DFT results

| crystal | case | functional | remark | intrinsic-atomic-orbital (IAO) charge of Si (ground state) [e] |
|---|---|---|---|---|
| Si3N4 on Si(001) | Si atom (bonded to 1 H at 1.56 Å and 3 Si at 2.30 to 2.37 Å; bonded to the added H; 2.7 Å into the Si from the interface) at interstitial H (charge +1; 2.2 Å into the Si from the interface) in a stack | HSE | one small model of the interface | 0.07 |